DFT results

Task: estimate the optB88-vdW result for Nb3HfC2N2(010) (No. 8) (7.7 Å thick layer).
Answer: work function φ 4.18 eV